Simulation summary

| Crystal | Method | ΦBn [eV] |
|---|---|---|
| Ta(110) on top of Al2O3(0001) (corundum structure) | r²SCAN+rVV10 with HSE06 band edges | 4.12 |